DFT results

compound, case, functional, remark, result
α-cristobalite SiO2(101) surface with 4.9 single silanol groups per nm², "O atom (in a molecule with no bond to the surface; bonded to H and S; donating an H bond to O) of intact adsorbed MeSO3H, adsorbed at an areal density of 0.61/nm²", r2SCAN ΔSCF on r2SCAN+rVV10 geometries, "its lab check passed, but had no case like this", "O 1s core ionization energy (relative to the vacuum level of the surface with no adsorbate, calibrated using one experimental peak) 539.18 eV; O 1s core-level shift with respect to the substrate line 1.21 eV; initial-state term of ΔE_B(O 1s) relative to the substrate line 0.91 eV; final-state (screening) contribution to the O 1s binding energy shift from the substrate line 0.30 eV"
"Si(100)-(2×1), with one H on each dimer atom", "O atom (in C3CoNO4; bonded to N, and to Si of the surface) of reacted Co(CO)3(NO) (inserted into a surface Si-Si bond), coverage 0.85 per nm²", HSE06 ΔSCF on r2SCAN+rVV10 geometries, "its lab check passed, but had no case like this; other products may be lower; less sure, as electrons probably drifted into a level that the hole pulls down", "O 1s core ionization energy (relative to the vacuum level of the surface with no adsorbate, calibrated using one experimental peak) 536.41 eV"
"Ge(100)-(2×1), with one OH and one H on each dimer, and every OH on the same side of the row", "surface O atom (bonded to Ge, and to Mo of the adsorbate; level with the adsorbate-free surface's top heavy atom) beside the adsorbed product of the step O-H* + MoO2Cl2 → O-MoO2Cl* + HCl, coverage 0.78 per nm²", r2SCAN ΔSCF on r2SCAN+rVV10 geometries, "its lab check passed, but had no case like this; the product may have lower forms", "O 1s core ionization energy (relative to the vacuum level of the surface with no adsorbate, calibrated using one experimental peak) 535.66 eV"
hydroxylated (-111) surface of monoclinic HfO2 with 2.3 terminal and 2.3 bridging OH groups per nm², "surface O atom (bonded to Hf, and to Zr of the adsorbate; accepting an H bond from N, accepting an H bond from O; level with the adsorbate-free surface's top heavy atom) beside reacted Zr(NMe2)4 (split into C6H18N3Zr (on Hf and O) and C2H7N (with H from the slab, with no bond to the surface)), adsorbed at an areal density of 0.76/nm²", r2SCAN ΔSCF on r2SCAN+rVV10 geometries, "its lab check passed, but had no case like this; other products may be lower", "O 1s core ionization energy (relative to the vacuum level of the surface with no adsorbate, calibrated using one experimental peak) 534.94 eV; O 1s core-level shift with respect to the substrate line -0.26 eV; initial-state term of ΔE_B(O 1s) relative to the substrate line -0.17 eV; final-state (screening) contribution to the O 1s binding energy shift from the substrate line -0.09 eV"
amorphous HfO2 between TiN(001) electrodes with 5.2 more O per nm², O atom (bonded to 2 Hf at 1.96 to 1.97 Å with an angle of 132°; 0.8 Å from the defect's centre; 2.8 Å into the amorphous HfO2 from the electrode's outer plane) at an O vacancy (2.1 Å into the amorphous HfO2 from the electrode's outer plane) in a stack, r2SCAN ΔSCF, "atoms' shifts narrowly missed their lab check; one small model of the interface; the stack has a lower, rebuilt form; includes a wider rearrangement of the stack; atoms move off their sites; the oxide's binding energies are probably too high", "XPS binding energy of O 1s with respect to the Fermi level, calibrated to a single experimental line 529.74 eV"
bare Rh(111), "O atom (in C4MoO4; bonded to C; O-C 1.14 Å; one of 2 alike) of reacted Mo(CO)6 (split into C4MoO4 (on Rh) and 2 × CO (on Rh)), coverage 1.01 per nm²", r2SCAN ΔSCF on r2SCAN+rVV10 geometries, "its lab check passed, but had no case like this; other products may be lower; a charge-transfer final state, so the main line may lie higher", Fermi-referenced O 1s XPS binding energy calibrated to a single measured peak 531.57 eV
"CoSi2(111) without adsorbates, its outer trilayer consisting of one Co plane between two Si planes", "O atom (in OS; bonded to S, and to Si of the surface) of reacted SOCl2 (split into OS (on Co and Si) and 2 × Cl (on Co and Si)), adsorbed at an areal density of 0.91/nm²", PBEsol ΔSCF on r2SCAN+rVV10 geometries, "its lab check passed, but had no case like this; other products may be lower", Fermi-referenced O 1s XPS binding energy calibrated to a single measured peak 530.97 eV
"OH/H-terminated AlN(10-10) (one OH on each top-layer Al, one H on each top-layer N)", "surface O atom (bonded to Al, and to Si of the adsorbate; level with the adsorbate-free surface's top heavy atom) beside reacted SiCl4 (split into Cl3Si (on O) and Cl (with no bond to the surface)), adsorbed at an areal density of 1.08/nm²", r2SCAN ΔSCF on r2SCAN+rVV10 geometries, "its lab check passed, but had no case like this; the surface is metastable, as it has a lower form; other products may be lower", "O 1s core ionization energy (relative to the vacuum level of the surface with no adsorbate, calibrated using one experimental peak) 536.10 eV"
"zinc-blende ZnS(110), with one H2S for each top Zn, a third of them split into SH and H", "O atom (in ClMoO2; bonded to Mo; accepting an H bond from S; one of 2 alike) of the adsorbed product of the step S-H* + MoO2Cl2 → S-MoO2Cl* + HCl, coverage 0.82 per nm²", r2SCAN ΔSCF on r2SCAN+rVV10 geometries, "its lab check passed, but had no case like this; the surface is metastable, as it has a lower form; the product may have lower forms; less sure, as electrons probably drifted into a level that the hole pulls down", "O 1s core ionization energy (relative to the vacuum level of the surface with no adsorbate, calibrated using one experimental peak) 535.56 eV"
clean α-Al2O3(0001) slab, "surface O atom (bonded to 5 Al; 2.1 Å below the adsorbate-free surface's top heavy atom; one of 3 alike) beside the adsorbed product of the step SiMe2(NMe2)2 → SiMe2(NMe2)* + NMe2*, adsorbed at an areal density of 0.73/nm²", r2SCAN ΔSCF on r2SCAN+rVV10 geometries, "its lab check passed, but had no case like this; the product may have lower forms", "O 1s core ionization energy (relative to the vacuum level of the surface with no adsorbate, calibrated using one experimental peak) 535.88 eV; O 1s core-level shift with respect to the substrate line 0.54 eV; initial-state term of ΔE_B(O 1s) relative to the substrate line 0.61 eV; final-state (screening) contribution to the O 1s binding energy shift from the substrate line -0.07 eV"
clean (110)-oriented GaAs surface, "O atom (bonded to C, and to Ga of the surface; accepting an H bond from O) of intact adsorbed acetylacetone (enol), adsorbed at an areal density of 0.74/nm²", r2SCAN ΔSCF on r2SCAN+rVV10 geometries, "its lab check passed, but had no case like this; less sure, as electrons probably drifted into a level that the hole pulls down", "O 1s core ionization energy (relative to the vacuum level of the surface with no adsorbate, calibrated using one experimental peak) 537.51 eV"
OH-terminated 4H-SiC(0001) (one OH per surface Si atom), "surface O atom (bonded to Si; accepting 2 H bonds from O; level with the adsorbate-free surface's top heavy atom) beside reacted 1,3-dimethylimidazol-2-ylidene (turned into C5H9N2 (with H from the slab, with no bond to the surface)), adsorbed at an areal density of 1.02/nm²", PBEsol ΔSCF on r2SCAN+rVV10 geometries, an idealized termination; other products may be lower, "O 1s core ionization energy (relative to the vacuum level of the surface with no adsorbate, calibrated using one experimental peak) 534.14 eV"
TiN(001)/a-Al2O3/TiN(001) stack with 5.2 extra O atoms per nm², O atom (bonded to 3 Al at 1.75 to 1.88 Å; 3.6 Å into the amorphous Al2O3 from the electrode's outer plane) in a stack, PBEsol ΔSCF on r2SCAN geometries, "atoms' shifts narrowly missed their lab check; one small model of the interface; the stack has a lower, rebuilt form; the oxide's binding energies are probably too high", "XPS binding energy of O 1s with respect to the Fermi level, calibrated to a single experimental line 530.12 eV"
clean (110)-oriented NiAl surface, "O atom (in C5O5W; bonded to C, and to Al of the surface) of reacted W(CO)6 (split into C5O5W (on Al and Ni) and CO (on Ni)), adsorbed at an areal density of 1.08/nm²", PBEsol ΔSCF on r2SCAN+rVV10 geometries, "its lab check passed, but had no case like this; other products may be lower", Fermi-referenced O 1s XPS binding energy calibrated to a single measured peak 531.89 eV
clean (110)-oriented RuAl surface, "O atom (bonded to 2 Al and 2 Ru of the surface; one of 2 alike) of reacted O2 (split into 2 × O (on Al and Ru)), adsorbed at an areal density of 1.00/nm²", RPBE ΔSCF on r2SCAN+rVV10 geometries, "its lab check passed, but had no case like this; other products may be lower", Fermi-referenced O 1s XPS binding energy calibrated to a single measured peak 529.75 eV
pristine tungsten (110) substrate, "O atom (in CO; bonded to C, and to W of the surface) of reacted CO2 (split into CO (on W) and O (on W)), adsorbed at an areal density of 0.88/nm²", RPBE ΔSCF on r2SCAN+rVV10 geometries, "its lab check passed, but had no case like this; other products may be lower", Fermi-referenced O 1s XPS binding energy calibrated to a single measured peak 531.07 eV
HfO2 film on the In-terminated InP(001) substrate, mean line of the regular O atoms inside the amorphous HfO2 in a stack, HSE06 ΔSCF, one small model of the interface, "O 1s binding energy relative to the InP VBM, calibrated to one measured peak 529.05 eV"
amorphous InGaZnO4 surface at a coverage of 6.9 OH per nm², "surface O atom (bonded to H and 2 Zn, and to Si of the adsorbate; 1.7 Å below the adsorbate-free surface's top heavy atom) beside intact adsorbed SiCl4, adsorbed at an areal density of 0.86/nm²", r2SCAN ΔSCF on r2SCAN+rVV10 geometries, "its lab check passed, but had no case like this; one small patch, and a learned potential made the glass; the surface is metastable, as it has a lower form; at best metastable, as a reacted form is lower", "O 1s core ionization energy (relative to the vacuum level of the surface with no adsorbate, calibrated using one experimental peak) 537.51 eV; O 1s core-level shift with respect to the substrate line 2.96 eV; initial-state term of ΔE_B(O 1s) relative to the substrate line 1.78 eV; final-state (screening) contribution to the O 1s binding energy shift from the substrate line 1.18 eV"
Mo(110)-(2×1) with 0.5 ML of O in threefold hollow sites, "O atom (in OH; bonded to H, and to 3 Mo of the surface) of the adsorbed product of the step H2O → OH* + H* (H2O dissociates at a bond to H), adsorbed at an areal density of 0.89/nm²", PBEsol ΔSCF on r2SCAN+rVV10 geometries, the product may have lower forms, Fermi-referenced O 1s XPS binding energy calibrated to a single measured peak 532.26 eV
"Ru(0001)-p(2×2)-O (θ = 1/4, hcp sites)", "O atom (bonded to 3 Ru of the surface; one of 2 alike) of reacted O2 (split into 2 × O (on Ru)), adsorbed at an areal density of 0.99/nm²", r2SCAN ΔSCF on r2SCAN+rVV10 geometries, other products may be lower, Fermi-referenced O 1s XPS binding energy calibrated to a single measured peak 529.86 eV
bare Ir(111), "O atom (in O2; bonded to O, and to Ir of the surface) of reacted O3 (split into O2 (on Ir) and O (on Ir)), coverage 0.98 per nm²", r2SCAN ΔSCF on r2SCAN+rVV10 geometries, other products may be lower, Fermi-referenced O 1s XPS binding energy calibrated to a single measured peak 530.42 eV
"hydroxylated wurtzite ZnO(0001), with 5.6 bridging OH per nm²", "surface O atom (bonded to 2 H and Zn; donating an H bond to O, donating an H bond to S; 0.6 Å above the adsorbate-free surface's top heavy atom) beside reacted EtSH (split into C2H5S (on Zn) and H (on O)), coverage 0.92 per nm²", r2SCAN ΔSCF on r2SCAN+rVV10 geometries, "its lab check passed, but had no case like this; the slab has an unscreened polarization field; the slab's own field lowers the top's lines by roughly 0.2 eV against the substrate's; other products may be lower", "O 1s core ionization energy (relative to the vacuum level of the surface with no adsorbate, calibrated using one experimental peak) 535.90 eV; O 1s core-level shift with respect to the substrate line 2.62 eV; initial-state term of ΔE_B(O 1s) relative to the substrate line 1.05 eV"
gaseous hexafluoroacetylacetone (enol) (Hhfac), "O atom (bonded to H and C; donating an H bond to O), single molecule in vacuum", PBEsol ΔSCF on r2SCAN+rVV10 geometries, -, "O 1s ionization potential (IP, relative to vacuum, aligned to one experimental line) 540.40 eV; O 1s binding energy shift relative to O bonded to 2 H in gas-phase H2O 0.50 eV"
"hydroxylated hexagonal La2O3(0001), with 10.0 OH per nm²", surface O atom (bonded to H and 3 La; 0.3 Å below the surface's top heavy atom; one of 10 alike), HSE06 ΔSCF on r2SCAN+rVV10 geometries, "its lab check passed, but had no case like this; one of several forms of this termination; the surface is metastable, as it has a lower form; a little less sure, as it converged slowly", "O 1s ionization potential (IP, relative to vacuum, aligned to one experimental line) 534.62 eV"
"hydroxylated monoclinic ZrO2(-111), with 4.5 bridging OH per nm²", "surface O atom (bonded to H and Zr, and to Si of the adsorbate; donating an H bond to I; 0.7 Å above the adsorbate-free surface's top heavy atom) beside reacted SiH2I2 (split into SiH2 (on O and Zr), I (on Zr) and I (with no bond to the surface)), coverage 0.75 per nm²", r2SCAN ΔSCF on r2SCAN+rVV10 geometries, "its lab check passed, but had no case like this; other products may be lower", "O 1s core ionization energy (relative to the vacuum level of the surface with no adsorbate, calibrated using one experimental peak) 537.00 eV; O 1s core-level shift with respect to the substrate line 2.34 eV; initial-state term of ΔE_B(O 1s) relative to the substrate line 1.20 eV; final-state (screening) contribution to the O 1s binding energy shift from the substrate line 1.14 eV"
clean (100)-oriented TiN surface, "O atom (in C2F3O2; bonded to C, and to Ti of the surface; one of 2 alike) of reacted CF3COOH (split into C2F3O2 (on Ti) and H (on N)), adsorbed at an areal density of 0.86/nm²", r2SCAN ΔSCF on r2SCAN+rVV10 geometries, "its lab check passed, but had no case like this; other products may be lower", Fermi-referenced O 1s XPS binding energy calibrated to a single measured peak 532.31 eV